First-principles data

Q: What does DFT-PBEsol give for Ta diffusion in bulk hcp Ru (remark: the same calculation in r2SCAN missed its lab check)?
A: The E$_m$ of the substitutional Ta–Ru vacancy pair is 2.44 eV.

Q: What does TASK on r²SCAN geometries give for nitrogen-doped silicon (Fd-3m) with a substitutional dopant concentration of 7.7×10²⁰ cm⁻³ (1.56 at.%) (periodic doping, neutral charge state, lattice vectors held at pristine r2SCAN values, 3m symmetry at the dopant, SOC off) (remark: not checked against measurements; another form is close in energy, and other methods may prefer it)?
A: The total magnetization per dopant atom is 1 μ_B, the on-site magnetic moment of nitrogen is 0.05 μ_B and the magnetic moment μ$_{NN}$ on the neighbors of N is 0.28 μ_B.